Simulation summary

* Ru(10-10) with one Ru atom 4.6 Å below the surface replaced by Pd: rev-vdW-DF2 perpendicular height of palladium measured from the outermost atoms of the clean surface -4.59 angstrom, Δr(Pd) relative to the lattice site 0.00 angstrom, distance between Pd and the closest Ru atom 2.67 angstrom, Bader charge on Pd -0.27 e, largest host-lattice atomic displacement u_max 0.03 angstrom
* CoAl (space group Pm-3m, cubic), under uniaxial strain perpendicular to (110), in-plane lattice parameters fixed: r2SCAN (remark: run without spin, though a magnetic state lies lower at the highest stress; past the first instability in r2SCAN) volume change at 15% tensile strain 15.0 %, volume change at 18% tensile strain 18.0 %, volume change at 21% tensile strain 21.0 %, volume change at 24% tensile strain 24.0 %, volume change at 27% tensile strain 27.0 %, volume change at 30% tensile strain 30.0 %
* wurtzite ZnO (space group P6_3mc, hexagonal), C_O, total magnetic moment 3 μB for q = +1 and 2 μB for q = 0: HISS (remark: one charge is never the lowest (negative U)) configuration coordinate displacement ΔQ for the +1/0 transition 3.40 amu^½ Å, largest single-atom relaxation between charge states +1 and 0 0.19 angstrom
* gaseous SnF4(py), name: tetrafluoro(pyridine)tin: binary-encounter-Bethe (BEB) theory on G0W0 levels//ωB97X-D3(BJ) (remark: not checked against measurements) electron energy at the ionization cross section maximum 92 eV